LAK predicts that FeZnZr₂ in P4/mmm has a DOS near E_F (about ±0.4 eV) of 0.685 states/eV per atom, a spin polarization near E_F of -7.71 % and a largest local magnetic moment (spin contribution) of 2.187 Bohr magnetons.

OFR2 gives BiSbTa₂Zr₄ in P4/mmm (2/2 superlattice) a DOS near E_F (about ±0.4 eV) of 0.662 states/eV per atom.

SCAN gives Mo₃Ta₂W₃ in Pmmm (1/1 superlattice) a DOS near E_F (about ±0.4 eV) of 0.419 states/eV per atom.

LDA gives HfMn₂Nb in P4/mmm a DOS near E_F (about ±0.4 eV) of 0.880 states/eV per atom and a largest local magnetic moment (spin contribution) of 0.000 Bohr magnetons.